Calculated properties

Task: estimate the PBE0 result for LiBa$_{4}$CaSi$_{8}$B$_{4}$O$_{28}$ (space group Cm, No. 8).
Answer: cell volume per atom 13.4 A^3/atom

Task: estimate the r²SCAN+rVV10 result for Cs$_{3}$Ag$_{2}$F$_{6}$ (space group C2/c, No. 15).
Answer: cell volume per atom 20.4 A^3/atom